Simulation summary

AgCu$_2$MgO$_2$(SeO$_4$)$_2$ (space group P1, No. 1) | r²SCAN | second-order elastic constant C$_{11}$ 90.9 GPa | second-order elastic constant C$_{12}$ 41.8 GPa | second-order elastic constant C$_{13}$ 47.7 GPa | second-order elastic constant C$_{22}$ 88.1 GPa | second-order elastic constant C$_{23}$ 47.8 GPa | second-order elastic constant C$_{33}$ 80.2 GPa
C$_9$H$_{10}$Br$_2$N$_2$O$_3$ (space group P$\bar{1}$, No. 2) | r2SCAN+rVV10 | second-order elastic constant C$_{11}$ 20.2 GPa | second-order elastic constant C$_{12}$ 8.6 GPa | second-order elastic constant C$_{13}$ 9.9 GPa | second-order elastic constant C$_{22}$ 30.9 GPa | second-order elastic constant C$_{23}$ 9.0 GPa | second-order elastic constant C$_{33}$ 14.2 GPa
MgCdS$_2$ (space group Cm, No. 8) | r²SCAN | second-order elastic constant C$_{11}$ 96.6 GPa | second-order elastic constant C$_{12}$ 38.6 GPa | second-order elastic constant C$_{13}$ 44.6 GPa | second-order elastic constant C$_{22}$ 92.0 GPa | second-order elastic constant C$_{23}$ 49.9 GPa | second-order elastic constant C$_{33}$ 84.3 GPa
LiHoS$_2$ (space group R$\bar{3}$m, No. 166) | r²SCAN | second-order elastic constant C$_{11}$ 125 GPa | second-order elastic constant C$_{12}$ 33.1 GPa | second-order elastic constant C$_{13}$ 22.7 GPa | second-order elastic constant C$_{33}$ 80.6 GPa | second-order elastic constant C$_{44}$ 22.2 GPa | second-order elastic constant C$_{14}$ -5.8 GPa